First-principles data

NbTi (100) surface [No. 65], 4.9 Å thin film by DFT (PBE) → density of states within about 0.2 eV of the Fermi level 1.534 states/eV per atom
NbTiSi4 (110) surface [No. 22], 4.1 Å thin film by DFT (PBE) (remark: doubtful) → density of states within about 0.2 eV of the Fermi level 0.731 states/eV per atom
CoLaSi (100) surface [No. 129], 10.1 Å thin film by vdW-DF-C09 → density of states within about 0.2 eV of the Fermi level 0.567 states/eV per atom, largest spin moment on one atom 0.001 μB
body-centered tetragonal indium (100) surface, 13.4 Å thin film by DFT (r2SCAN) → density of states within about 0.2 eV of the Fermi level 0.512 states/eV per atom
TlCu2Se2 (101) surface [No. 139], 11.0 Å thin film by DFT (r2SCAN) → density of states within about 0.2 eV of the Fermi level 0.426 states/eV per atom
MnP-type tungsten phosphide (001) surface, 9.3 Å thin film by DFT (r2SCAN) → density of states within about 0.2 eV of the Fermi level 0.521 states/eV per atom
Al4CuPt (100) surface [No. 97], 12.3 Å thin film by DFT (PBE) → density of states within about 0.2 eV of the Fermi level 0.429 states/eV per atom
ScTiN2 [Pmmn] by DFT-LDA → density of states within about 0.2 eV of the Fermi level 0.283 states/eV per atom
AgMg (110) surface [No. 221], 11.4 Å thin film by revPBE (remark: doubtful) → density of states within about 0.2 eV of the Fermi level 0.323 states/eV per atom
NbZrCN (11-20) surface [No. 160], 6.4 Å thin film by DFT (PBEsol) (remark: doubtful) → density of states within about 0.2 eV of the Fermi level 0.428 states/eV per atom
CuAl [R-3m], (11-20) surface, 4.1 Å film by DFT (r2SCAN) → density of states within about 0.2 eV of the Fermi level 0.592 states/eV per atom
NbMo, (100) film, about 8 Å thick by DFT (PBE) → density of states within about 0.2 eV of the Fermi level 1.121 states/eV per atom
Ga2PdLi (110) surface [No. 225], 4.4 Å thin film by DFT (PBE) → density of states within about 0.2 eV of the Fermi level 0.348 states/eV per atom
gamma-nickel (111) surface, 6.0 Å thin film by WC → density of states within about 0.2 eV of the Fermi level 1.816 states/eV per atom, spin polarisation near the Fermi level -82.45 %, largest spin moment on one atom 0.767 μB
WC-type niobium nitride (11-20) surface, 5.9 Å thin film by DFT (PBE) → density of states within about 0.2 eV of the Fermi level 0.608 states/eV per atom
lutetium nickel borocarbide (LuNi2B2C) [No. 139], (100) facet, 5.1 Å thin film by DFT (PBEsol) → density of states within about 0.2 eV of the Fermi level 0.514 states/eV per atom
TiAl2 [Cmmm], (100) surface, 3.9 Å film by r²SCAN+D3(BJ)-ATM → density of states within about 0.2 eV of the Fermi level 0.673 states/eV per atom
TaHfTe4 [No. 10], 2D sheet, layer count 2 by r²SCAN+rVV10 → density of states within about 0.2 eV of the Fermi level 0.495 states/eV per atom
AlB2-type zirconium diboride (11-20) surface, 7.8 Å thin film by RPBE (remark: doubtful: the k-mesh, or the interpolation on it, may be too coarse) → density of states within about 0.2 eV of the Fermi level 0.403 states/eV per atom
4H-silver (0001) surface [No. 194], 11.7 Å thin film by PBE+D4 (remark: doubtful: the k-mesh, or the interpolation on it, may be too coarse) → density of states within about 0.2 eV of the Fermi level 0.281 states/eV per atom
ScNiSi [Pnma], (010) surface, 4.0 Å film by DFT (PBE) → density of states within about 0.2 eV of the Fermi level 0.561 states/eV per atom
CrCS [Pmn21] by DFT-LDA (remark: doubtful: the cell's symmetry or starting geometry may have kept it from a lower structure) → density of states within about 0.2 eV of the Fermi level 0.619 states/eV per atom
Sc2SeTe2 [No. 166], 2D sheet, 1 monolayer by DFT-LDA → density of states within about 0.2 eV of the Fermi level 0.111 states/eV per atom
hafnium monosilicide (HfSi) [No. 194], (11-20) facet, 7.5 Å thin film by DFT (PBE) (remark: doubtful) → density of states within about 0.2 eV of the Fermi level 0.416 states/eV per atom